Simulation summary

When BaCuErS3 (Cmcm) is calculated with r²SCAN, the bulk modulus is 61 GPa.

When Au2MgO4 (I4_1/amd) is calculated with r2SCAN+U+rVV10, the bulk modulus is 89 GPa.

When As4PbSr4 (P-43n) is calculated with r2SCAN+rVV10, the bulk modulus is 44 GPa.

When cubic Zr2C (Fd-3m) is calculated with r²SCAN, the bulk modulus is 133 GPa.

When AgAl5S8 (F-43m) is calculated with r²SCAN, the bulk modulus is 92 GPa.

We ran r²SCAN on S3SnZr (Pnma) and found that its bulk modulus is 23 GPa.

We ran r2SCAN+U on Ca5DyFeO30Si6Ti5 (P1) and found that its bulk modulus is 135 GPa.

When Al5Hf2Ni3 (Cmc2_1) is calculated with r²SCAN, the bulk modulus is 142 GPa.